Simulation summary

Q: What does r2SCAN+D3(BJ) give for CuF3 [C2/m] (-1.6% biaxial strain in the (001) plane)?
A: The net moment is 0.5 μB/atom.

Task: estimate the HSE06 hybrid DFT result for KBaAgVSe4 [I-4].
Answer: net moment 0.1 μB/atom

Task: estimate the PBEsol+U result for GdCoGe3 [Fmm2].
Answer: net moment 1.4 μB/atom

Task: estimate the LDA+U result for Sr3NiO4 [R-3c].
Answer: net moment 0.2 μB/atom